Simulation summary

Si(110) surface with its remaining dangling bonds terminated by H, reaction SbCl3(g) → SbCl2* + Cl* (dissociative adsorption) at two bonded surface atoms (bare Si and bare Si), cell cross-section 1.25 nm² parallel to the surface by HSE06-D3(BJ)//r2SCAN+rVV10 with a ωB97M-V cluster correction (remark: not checked against measurements) → energy of reaction, from isolated reactants to product -3.10 eV
reaction Sc(Cp)* → Sc* + (Cp)* on Sc/Si-terminated ScSi(010) (axes c < a < b) by r2SCAN+rVV10//rev-vdW-DF2 (remark: this method puts whole depositions too far uphill; the program warned about an electronic state) → reaction energy at infinite separation of the adsorbed species 1.03 eV
MoO2Cl* dissociation to MoOCl* + O* at the (111) surface of molybdenum by optB88-vdW//rev-vdW-DF2 (remark: this method puts whole depositions too far uphill) → reaction energy at infinite separation of the adsorbed species 0.35 eV
clean (0001) facet of Ru, reaction Ta(NMe2)5 → Ta(NMe2)4* + NMe2* (Ta(NMe2)5 = pentakis(dimethylamido)tantalum) at a full inhibitor layer of aniline (bound by aniline → C6H6N* + ½ H2; 1.9 per nm²), cell footprint 1.57 nm² by optB88-vdW//r2SCAN+rVV10 (remark: not checked against measurements; a product has no bond to the surface, and might desorb) → reaction energy before product desorption, relative to the separated reactants -0.55 eV
the reaction Al(N(CH3)2)(CH3)* → Al(CH3)* + N(CH3)2* on Al-terminated γ-TiAl(110) by optB88-vdW//rev-vdW-DF2 (remark: this method puts whole depositions too far uphill) → reaction energy at infinite separation of the adsorbed species 0.21 eV
clean (110) facet of W, reaction Si(nBu)(OH)3 → C4H11O3Si* + H* (by O-H scission; Si(nBu)(OH)3 = butyltrihydroxysilane), cell footprint 1.13 nm² by r2SCAN+rVV10 (remark: not checked against measurements) → reaction energy from the separated reactants to the adsorbed products, with the surface annealed -3.48 eV
the reaction CH3N(CH)NH2* → CH3NCH* + NH2* on Rh(111) by r2SCAN+rVV10//rev-vdW-DF2 (remark: not checked against measurements; the slab's lower magnetic state isn't used) → reaction energy at infinite separation of the adsorbed species -1.42 eV
dissociation of adsorbed CH3C into adsorbed CH2C and an adsorbed H atom on Si-terminated PtSi(011) (axes b < a < c) by r2SCAN+rVV10//rev-vdW-DF2 (remark: not checked against measurements; the surface itself rearranges) → reaction energy at infinite separation of the adsorbed species -0.12 eV
dissociation of adsorbed CH2 into CH* and H* on Si-terminated Mo3Si(110) by r2SCAN+rVV10//rev-vdW-DF2 (remark: not checked against measurements) → reaction energy at infinite separation of the adsorbed species 0.35 eV
the reaction SiClOH* → OH* + SiCl* on Ru/Si-terminated CsCl-type RuSi(110) by rev-vdW-DF2 (remark: not checked against measurements) → reaction energy at infinite separation of the adsorbed species 0.79 eV
a-C:H network whose H atomic fraction is 36% (represented by C96H54), reaction C=C + H2O → C(OH)-CH of one molecule with one C=C bond, lowest among the bonds of this kind examined by rev-vdW-DF2 on r2SCAN+rVV10 geometries (remark: the same calculation in r2SCAN+rVV10 missed its lab check on reaction energies; the glass is a bond-switching model) → reaction energy ΔE referenced to the isolated molecule and the bare glass, negative if favorable -0.76 eV
CH3C(CH3)O* dissociation to CH3CCH3* + O* on the TiN(100) surface exposing both N and Ti by optB88-vdW//rev-vdW-DF2 (remark: not checked against measurements) → reaction energy at infinite separation of the adsorbed species 0.44 eV
clean (111) facet of Cu, reaction [C4H9O3P]H* + Ru(EtCp)2 → [C4H9O3P]Ru(EtCp)* + EtCpH (Ru(EtCp)2 = bis(ethylcyclopentadienyl)ruthenium) at a full inhibitor layer of butylphosphonic acid (bound by BuPO3H2 → PC4H10O3* + ½ H2; 5.4 per nm²), less one molecule per cell,, cell footprint 1.48 nm² by rev-vdW-DF2//r2SCAN+rVV10 (remark: not checked against measurements; the reference layer relaxed to a lower form) → reaction energy before product desorption, relative to the separated reactants 1.99 eV, ΔE, separated reactants → separated products 2.85 eV
surface reaction Mo(HBr)(NH2)(ads) → Mo(NH2)(ads) + HBr(ads) on Mo/N-terminated β-Mo2N(001) by rev-vdW-DF2 (remark: this method puts whole depositions too far uphill) → reaction energy at infinite separation of the adsorbed species 0.13 eV
reaction AlH(Me-amd)* → Al(Me-amd)* + H* on Al/Ni-terminated NiAl(110), Me-amd: N,N'-dimethylacetamidinate by rev-vdW-DF2 (remark: this method puts whole depositions too far uphill) → reaction energy at infinite separation of the adsorbed species -0.08 eV
a-Al2O3 (7.2 OH/nm²), reaction O-H* + SiH3(nBu) → O-SiH2(nBu)* + H2 (SiH3(nBu) = butylsilane), cell footprint 1.11 nm² by HSE06-D3(BJ)//r2SCAN+rVV10 (remark: not checked against measurements; one patch of a glass that a learned potential made; the slab has a lower form) → reaction energy before product desorption, relative to the separated reactants -1.24 eV, ΔE, separated reactants → separated products -1.09 eV, byproduct desorption energy, E_des 0.15 eV